Computed values

When Al14P8Te9(100) surface [P21] is calculated with DFT (r2SCAN), the specific surface energy is 0.28 J/m².
When CaPdGe3(110) surface [Pm-3n] is calculated with DFT (r2SCAN), the specific surface energy is 0.65 J/m².
When CaBAsO5(100) surface [C2/c] is calculated with DFT (r2SCAN), the specific surface energy is 0.65 J/m².
We ran DFT (r2SCAN) on the (01-1) surface of Na6LiAl3Ge2O12 [P1] and found that its specific surface energy is 1.06 J/m².
We ran DFT (r2SCAN) on Ni5Pt4(301) surface [I4/mmm] and found that its specific surface energy is 1.77 J/m².
When the (11-20) surface of ZnAlSbTe [R3m] is calculated with r2SCAN+rVV10, the specific surface energy is 0.60 J/m².
When the (101) surface of Al2WO6 [P42/mnm] is calculated with r2SCAN+U, the specific surface energy is 1.22 J/m².
When VNi2Be(100) surface [P4/mmm] (without spin polarization) is calculated with DFT (r2SCAN), the specific surface energy is 3.09 J/m².
When CsPt3Ga4(001) surface [P4/mmm] (alternative termination) is calculated with r2SCAN+rVV10, the specific surface energy is 0.64 J/m².
When In3GaO6(001) surface [Pna21] is calculated with DFT (r2SCAN) (remark: may be polar), the specific surface energy is 1.46 J/m².
We ran r2SCAN+rVV10 on the (100) surface of RuTeS [P21/c] and found that its specific surface energy is 0.96 J/m².
We ran DFT (r2SCAN) on Zr5Sn3O(10-12) surface [P63/mcm] and found that its specific surface energy is 1.42 J/m².
When Li3Ta8Ir8Al3Sn3Ge2(11-20) surface [R3m] is calculated with DFT (r2SCAN), the specific surface energy is 2.32 J/m².
When the (061) surface of LaCrSi2 [Cmcm] is calculated with DFT (r2SCAN), the specific surface energy is 1.16 J/m².
We ran DFT (r2SCAN) on Zr4SnB2N2(10-10) surface [P3m1] and found that its specific surface energy is 2.13 J/m².
We ran DFT (r2SCAN) on In2GaBAs4(110) surface [I-4] and found that its specific surface energy is 0.67 J/m².